Calculated properties

crystal	system	method	remark	initial-state Te 3d core-level binding energy shift relative to the pristine crystal for an atom 1.7 Å from the defect center [eV]	average change in tellurium 3d binding energy from its perfect-crystal value for 2 atoms 3.6 Å from the defect center (initial-state approximation) [eV]	average change in tellurium 3d binding energy from its perfect-crystal value for 2 atoms 3.8 Å from the defect center (initial-state approximation) [eV]	average change in cadmium 3d binding energy from its perfect-crystal value for 2 atoms 4.0 Å from the defect center (initial-state approximation) [eV]	average change in cadmium 3d binding energy from its perfect-crystal value for 2 atoms 4.1 Å from the defect center (initial-state approximation) [eV]	initial-state Te 3d core-level binding energy shift relative to the pristine crystal for an atom 4.9 Å from the defect center [eV]
CdTe	($\mathrm{Na_{Cd}}$–$\mathrm{In_{Cd}}$) defect complex, net charge 0 e	DFT-r2SCAN	such values missed their lab check, which had only other elements	-0.07	0.34	-0.51	0.03	-0.01	0.37